Calculated properties

Cu(111) (clean surface), reaction CCTBA → Co2(CO)5(C6H10)* + CO* (CCTBA = dicobalt hexacarbonyl tert-butylacetylene) at a full inhibitor layer of aniline (bound by aniline → C6H6N* + ½ H2; 5.4 per nm²), less one molecule per cell,, surface cell area 1.48 nm² | rev-vdW-DF2//r2SCAN+rVV10 (remark: not checked against measurements; a higher saddle may lie on the way; a surface atom is drawn up, over an unknown barrier; an unconfirmed saddle) | ΔETS (vs. separated reactants): 2.20 eV | barrier height measured from the adsorbed state: 2.93 eV
W(110) (clean surface), reaction [C2H5O]* + MoF6 → F* + [C2H5O]MoF5 at a full inhibitor layer of ethanol (bound by EtOH → C2H5O* + ½ H2; 6.7 per nm²), surface cell area 1.48 nm² | r2SCAN+rVV10 (remark: not checked against measurements; the top may be a constrained point on the way into the layer) | ΔETS (vs. separated reactants): -0.71 eV
clean TiN (100) facet, reaction [C8H17S]* + Ru(tmm)(CO)3 → [C8H17S]Ru(tmm)(CO)2* + CO (Ru(tmm)(CO)3 = tricarbonyl(trimethylenemethane)ruthenium) at a full inhibitor layer of 1-octanethiol (bound by OctSH → C8H17S* + ½ H2; 5.6 per nm²), surface cell area 1.78 nm² | r2SCAN+rVV10 (remark: not checked against measurements; a structure isn't fully relaxed; from a constrained structure, not a true saddle) | ΔETS (vs. separated reactants): 11.51 eV | barrier height measured from the adsorbed state: 11.82 eV
CoSi₂(111) (bare, Si-Co-Si termination), reaction Hf(NMe2)4 → Hf(NMe2)3* + NMe2* (Hf(NMe2)4 = tetrakis(dimethylamido)hafnium) at a full inhibitor layer of butanethiol (bound by BuSH → C4H9S* + H*; 3.6 per nm²), surface cell area 1.10 nm² | r2SCAN+rVV10 (remark: not checked against measurements; a surface atom is drawn up, over an unknown barrier; from a constrained structure, not a true saddle) | ΔETS (vs. separated reactants): 4.35 eV | barrier height measured from the adsorbed state: 5.20 eV | ETS(inhibited) − ETS(uninhibited), each at its best site: 7.66 eV
hydroxylated hexagonal La2O3(0001), with 10.0 OH per nm², reaction Ru(tmm)(CO)3 → Ru(tmm)(CO)2* + CO (Ru(tmm)(CO)3 = tricarbonyl(trimethylenemethane)ruthenium) at a full inhibitor layer of aniline (bound by aniline + OH* → C6H6N* + H2O; 3.3 per nm²), less one molecule per cell,, 1.20 nm² cell | rev-vdW-DF2//r2SCAN+rVV10 (remark: not checked against measurements; the slab has a lower form; the surface has many forms, and lower ones may exist) | ΔETS (vs. separated reactants): 1.34 eV | barrier height measured from the adsorbed state: 1.97 eV | ETS(inhibited) − ETS(uninhibited), each at its best site: 0.33 eV | reaction energy from the separated reactants to the adsorbed products: 1.22 eV | reaction energy to the fully separated products, referenced to the separated reactants: 1.25 eV
clean c-TaN(100), distorted, reaction Mo(cht)(CO)3 → C10H7MoO3* + H* (by C-H scission, on the surface's metal atoms; Mo(cht)(CO)3 = tricarbonyl(cycloheptatriene)molybdenum), surface cell area 1.54 nm² | r2SCAN+rVV10 (remark: this method missed its lab check on barriers; a structure isn't fully relaxed; the ideal slab's distortion is peculiar to this cell) | ΔETS (vs. separated reactants): -2.90 eV
hydroxylated monoclinic HfO₂(-111) slab with a terminal OH density of 2.3 nm⁻² and a bridging OH density of 2.3 nm⁻², reaction O-H* + HfCl4 → O-HfCl3* + HCl at a full inhibitor layer of (dimethylamino)trimethylsilane (bound by SiMe3(NMe2) + H* → SiC3H9* + C2H7N; 3.1 per nm²), surface cell area 1.31 nm² | ωB97M-V//r2SCAN+rVV10 (remark: not checked against measurements; a higher saddle may lie on the way; an unconfirmed saddle) | ΔETS (vs. separated reactants): 2.41 eV | barrier height measured from the adsorbed state: 2.81 eV | ETS(inhibited) − ETS(uninhibited), each at its best site: 5.01 eV
bare Ru(0001), reaction Ru(tmm)(CO)3 → C7H5O3Ru* + H* (by C-H scission; Ru(tmm)(CO)3 = tricarbonyl(trimethylenemethane)ruthenium) at a full inhibitor layer of acetone (bound by acetone → C3H5O* + ½ H2; 4.4 per nm²), less one molecule per cell,, 1.57 nm² cell | rev-vdW-DF2//r2SCAN+rVV10 (remark: not checked against measurements; a lower path may exist; an unconfirmed saddle; the inhibitors move aside, over an unknown barrier) | ΔETS (vs. separated reactants): 0.21 eV | barrier height measured from the adsorbed state: 0.86 eV | ETS(inhibited) − ETS(uninhibited), each at its best site: 3.24 eV
disordered RuO₂ adlayer on Ru(0001) with surface OH coverage of 3.8 per nm² (model of native RuOx on Ru), reaction Ru(EtCp)2 → C14H17Ru* + H* (by C-H scission, and then H2O leaves to the gas; Ru(EtCp)2 = bis(ethylcyclopentadienyl)ruthenium) at a full inhibitor layer of pyridine (bound by pyridine → pyridine*; 1.9 per nm²), less one molecule per cell,, surface cell area 1.57 nm² | optB88-vdW//r2SCAN+rVV10 (remark: not checked against measurements; a higher saddle may lie on the way; an unconfirmed saddle; its electronic state is in doubt; one patch of a glass that a learned potential made) | ΔETS (vs. separated reactants): -0.06 eV | barrier height measured from the adsorbed state: 1.62 eV | ETS(inhibited) − ETS(uninhibited), each at its best site: 0.47 eV
amorphous SiO₂ surface bearing 4.1 OH groups per nm², reaction O-H* + HfCl4 → O-HfCl3* + HCl at a full inhibitor layer of (dimethylamino)dimethyl(3,3,3-trifluoropropyl)silane (bound by SiMe2(C2H4CF3)(NMe2) + H* → SiC5H10F3* + C2H7N; 2.1 per nm²), surface cell area 1.45 nm² | HSE06-D3(BJ)//r2SCAN+rVV10 (remark: not checked against measurements; one patch of a glass that a learned potential made; the slab has a lower form) | ΔETS (vs. separated reactants): 0.29 eV | barrier height measured from the adsorbed state: 0.91 eV | ETS(inhibited) − ETS(uninhibited), each at its best site: 1.02 eV | reaction energy from the separated reactants to the adsorbed products: 0.00 eV | reaction energy to the fully separated products, referenced to the separated reactants: 0.13 eV
Ir(111) (clean surface), reaction Ru(EtCp)2 → C14H17Ru* + H* (by C-H scission; Ru(EtCp)2 = bis(ethylcyclopentadienyl)ruthenium), surface cell area 1.02 nm² | rev-vdW-DF2//r2SCAN+rVV10 (remark: r2SCAN+rVV10 missed its lab check on barriers; a higher saddle may lie on the way; crowded by its periodic images) | ΔETS (vs. separated reactants): -1.54 eV
Pt(111) (clean surface), reaction Ru(acac)2(CO)2 → Ru(acac)2(CO)* + CO* (Ru(acac)2(CO)2 = bis(acetylacetonato)dicarbonylruthenium), surface cell area 1.67 nm² | r2SCAN+rVV10 (remark: this method missed its lab check on barriers) | ΔETS (vs. separated reactants): -2.26 eV